Simulation summary

Calculations on a P dopant on a S site (P_S) (site 3 of 4) in ZrTiSe₂S₂ in No. 156 (1/12 substitution) with GFN1-xTB (tight binding) yield an electronic density of states near the Fermi level (within about 0.4 eV) of 0.863 states/eV per atom.
With PBE+D3(BJ), we obtain for a N dopant on a S site (N_S) (next to 2 Pt and 1 Ta) in TaPt₃S₂Se₆ in No. 6 (1/6 substitution) an electronic density of states near the Fermi level (within about 0.4 eV) of 0.259 states/eV per atom.
With r²SCAN, we obtain for a neutral Sb vacancy (V_Sb) in Pd₂SbHg in No. 225 (32-site supercell) an electronic density of states near the Fermi level (within about 0.4 eV) of 0.361 states/eV per atom.
Calculations on a Fe dopant on a Rh site (Fe_Rh) in RhCuAl₂ in No. 123 (12.5% Fe doping) with PBEsol yield an electronic density of states near the Fermi level (within about 0.4 eV) of 0.357 states/eV per atom.